Computed values

monoclinic Y2ScRh3Ni6 (C2/m, monoclinic) was studied in DFT-r2SCAN, where its mean density of states in a window of roughly ±0.4 eV centred on EF equals 0.747 states/eV per atom, its spin polarization P close to the Fermi level equals -42.47 %, its ω_max(Γ) of the simulation cell equals 267.2 cm^-1, its maximum local spin moment equals 0.610 Bohr magnetons and its mixing enthalpy with respect to P4/mmm ScRhNi2 and P4/mmm YRhNi2 equals 6.390 meV per atom.
monoclinic Bi4SOSe2Cl4 (Cm, monoclinic) (uniaxial strain ε = +1.5% along [001]) was studied in DFT (LDA), where its volume per atom equals 25.3 Å3/atom.
monoclinic Na2TeBr3Cl3 (Cm, monoclinic) was studied in r2SCAN+rVV10, where its harmonic mean of the directional hole effective masses equals 2.131 mₑ.
Within sX-LDA, BaLaZn2Si2 (P-3m1) (+2% biaxial strain in the (0001) plane) is found to have a calculated electronic band gap of 0.00 eV.
Within PET-OMAD-S (machine-learned potential), orthorhombic Ga2Al3P3Bi2 (Imm2, orthorhombic) is found to have a lowest q = 0 optical phonon frequency ν_opt (minus sign if imaginary) of 43.30 cm^-1, a mean κ_lat (T = 300 K) of 8.837 W/(m K) and a lattice thermal conductivity (κxx + κyy + κzz)/3 at 300 K with one isotope per element of 8.866 W/(m K).
trigonal B6Sb5P (P31m, trigonal) was studied in DFT-r2SCAN, where its lowest q = 0 optical phonon frequency ν_opt (minus sign if imaginary) equals 103.5 cm^-1.
orthorhombic Ni2CuAl3 (Cmmm, orthorhombic) was studied in HSE12s, where its calculated electronic band gap equals 0.00 eV.
Within r2SCAN+D3(BJ), HfSn2Se6 (R-3) (+1.2% uniaxial strain along [11-20]) is found to have a mean lateral strain ε_lat of -0.351 %.
Within DFT-PBEsol, rhombohedral Hf3Nb3Au2 (R32, rhombohedral) is found to have a longitudinal sound velocity vl (polycrystalline) of 4.551 km/s, a vt (polycrystal) of 2.476 km/s and a θD^el of 311.4 K.
rhombohedral In3B2P2Sb3 (R3m, rhombohedral) was studied in HSE03+SOC, where its calculated electronic band gap equals 0.00 eV.
Within DFT-r2SCAN, orthorhombic Ag2HgSnSe2Te2 (Fmm2, orthorhombic) is found to have a lowest q = 0 optical phonon frequency ν_opt (minus sign if imaginary) of 10.97 cm^-1, a mean κ_lat (T = 300 K) of 0.435 W/(m K) and a lattice thermal conductivity (κxx + κyy + κzz)/3 at 300 K with one isotope per element of 0.436 W/(m K).
monoclinic Cu4Zr2Se3S3 (Cm, monoclinic) (-3% (001) biaxial strain) was studied in PET-MAD-S 1.6 (machine-learned potential), where its volume per atom equals 19.6 Å3/atom.